CaAlBO₄(112) slab [Pnma, #62]
functional: r2SCAN meta-GGA
surface energy: 1.12 J/m^2